DFT results

compound & space group & functional & magnetic moment [μB per atom] \\
\hline
Sr$_2$NiNpS$_5$ & No. 36 & r2SCAN & 0.00 \\
NaTcMnAs$_2$ & No. 119 & r2SCAN & 0.66 \\
FePd$_5$Cu$_2$ & No. 42 & r2SCAN & 0.55 \\
chi-Fe$_5$C$_2$ & - & r2SCAN & 1.62 \\